BaSrLaNbO6 (Cm) by mBJ (remark: doubtful) -> hole effective mass (harmonic mean over directions) 3.930 m_e
Fr2NiH4 (I4/mmm, tetragonal), at 3 GPa by r2SCAN+rVV10 (remark: doubtful) -> hole effective mass (harmonic mean over directions) 6.102 m_e